First-principles data

* KSc2FeO6 (space group R-3), on the lattice of KLa2FeO6: DFT-HSE06 total magnetic moment per atom 0.30 μ_B/atom
* Mo$_2$VC (space group P6$_3$/mmc, hexagonal), constrained to the Ti$_2$VC lattice: DFT-r2SCAN total magnetic moment per atom 0.22 μ_B/atom
* stannite-type CuMn$_2$InSe$_4$, -1.5% isotropic strain within the (001) plane: DFT-PBEsol total magnetic moment per atom 0.00 μ_B/atom
* Co3Rh (space group Pm-3m): SCAN total magnetic moment per atom 1.70 μ_B/atom
* NbNiCuIn (space group F-43m, cubic), constrained to the HfNiCuIn lattice: DFT (LDA) total magnetic moment per atom 0.00 μ_B/atom
* EuSi2 (space group P6/mmm): M06-SX (remark: not the ground state) total magnetic moment per atom 2.33 μ_B/atom
* CoCu$_2$In$_2$ (space group P3m1, trigonal): DFT-r2SCAN total magnetic moment per atom 0.29 μ_B/atom
* MnFe$_2$ZnN (space group P4/mmm, tetragonal): vdW-DF-C09 total magnetic moment per atom 1.29 μ_B/atom
* Rb$_2$VF$_4$ (space group I4/mmm, tetragonal), +1% isotropic strain within the (001) plane: DFT-PBEsol total magnetic moment per atom 0.00 μ_B/atom
* CoVO$_3$ (space group Cmcm, orthorhombic): PBEsol+U total magnetic moment per atom 0.80 μ_B/atom
* Sr2K2NiO2Te2 (space group I4/mmm): rev-vdW-DF2+SOC (remark: not the ground state) total magnetic moment per atom 0.15 μ_B/atom
* Ca5VO6 (space group C2/m), +2% uniaxial strain along [010]: MVS (remark: not the ground state) total magnetic moment per atom 0.25 μ_B/atom
* HfIrCoIn (space group Imm2, orthorhombic): DFT-HSE06 total magnetic moment per atom 0.25 μ_B/atom
* MnNi$_5$ (space group Cmmm, orthorhombic): DFT-r2SCAN total magnetic moment per atom 1.17 μ_B/atom
* InMnGaF$_6$ (space group P312, trigonal), +3% isotropic strain within the (0001) plane: HSE06+SOC total magnetic moment per atom 0.56 μ_B/atom
* Pd$_7$Ni (space group Fm-3m, cubic): HISS total magnetic moment per atom 0.48 μ_B/atom
* Fe$_2$CoPtNi$_2$ (space group P4mm, tetragonal), -0.8% isotropic strain within the (110) plane: DFT-r2SCAN total magnetic moment per atom 1.59 μ_B/atom
* MnCoNi$_4$ (space group Pmm2, orthorhombic): DFT-PBEsol (remark: doubtful: two programs disagree under PBEsol) total magnetic moment per atom 1.01 μ_B/atom
* In$_3$TiAl$_2$Sb$_6$ (space group Pmm2, orthorhombic): DFT-r2SCAN (remark: doubtful: the cell isn't fully relaxed) total magnetic moment per atom 0.08 μ_B/atom
* WRe$_2$S$_5$Te (space group P3m1, trigonal): HSE06+D3(BJ) (remark: doubtful) total magnetic moment per atom 0.10 μ_B/atom
* Ba$_2$IrPdO$_6$ (space group Fm-3m, cubic), constrained to the Ba$_2$IrNiO$_6$ lattice: TM total magnetic moment per atom 0.34 μ_B/atom
* ReWSe$_2$Te$_2$ (space group P3m1, trigonal): DFT-HSE06 total magnetic moment per atom 0.17 μ_B/atom
* CoIr$_5$ (space group P4/mmm, tetragonal): DFT (LDA) total magnetic moment per atom 0.22 μ_B/atom
* MnRhCoSi (space group F-43m, cubic): DFT (LDA) total magnetic moment per atom 1.24 μ_B/atom
* PdNi$_5$ (space group P-6m2, hexagonal): DFT (LDA) total magnetic moment per atom 0.56 μ_B/atom
* L21 MnCo$_2$Si, +4.5% isotropic strain within the (110) plane: r2SCAN+SOC total magnetic moment per atom 1.26 μ_B/atom; vs expt.: unstrained MnCo2Si (Fm-3m): saturation moment per atom = 1.27 μB (ground state)
* Ca$_2$Co$_3$Cu (space group R-3m, rhombohedral): DFT-PBEsol total magnetic moment per atom 0.55 μ_B/atom
* TaV$_2$Pd$_9$ (space group P-3m1, trigonal): LAK total magnetic moment per atom 0.31 μ_B/atom
* MgFeF$_6$ (space group R-3, rhombohedral): PBEsol+U total magnetic moment per atom 0.50 μ_B/atom
* ZrTiV$_2$S$_8$ (space group C2/m, monoclinic): PBEsol+SOC total magnetic moment per atom 0.16 μ_B/atom
* Li$_2$NiO$_2$ (space group R-3m, rhombohedral): DFT-PBEsol total magnetic moment per atom 0.40 μ_B/atom
* PrAuSi (space group P63mc): DFT-r2SCAN total magnetic moment per atom 0.71 μ_B/atom